monoclinic Rb2TeSe4 [C2/m] was studied in HSE, where its calculated Eg equals 1.66 eV.

cubic Rb2TcBr6 (rubidium technetium bromide) [Fm-3m] was studied in HSE, where its calculated Eg equals 2.59 eV.

Within r²SCAN, monoclinic HfPdZn11 intermetallic [C2/m] is found to have a calculated Eg of 0.00 eV.

monoclinic LiMn3S6 (lithium manganese sulfide) [C2/m] was studied in HSE, where its calculated Eg equals 0.57 eV.